Computed values

hydroxylated low-cristobalite SiO2(101) with 4.9 non-geminal silanols per nm², etch step (*O)3Si(OH) + HF(g) + HF(g) → (*O)3SiF + HF(g) + H2O(g) (HF replacing OH, with a second HF as the proton's relay), 1.63 nm² supercell / r2SCAN+rVV10 / bond distance of the new Si–F bond in the final state 1.57 Å